Calculated properties

SevenNet-0 (machine-learned potential) predicts that RbUF6 (space group R-3) has a G_VRH of 6.01 GPa, an aggregate Young's modulus Y (VRH) of 15.53 GPa, a stiffness matrix element C11 of 26.57 GPa, a stiffness matrix element C12 of 11.79 GPa, a stiffness matrix element C13 of 3.78 GPa and a stiffness matrix element C33 of 22.30 GPa.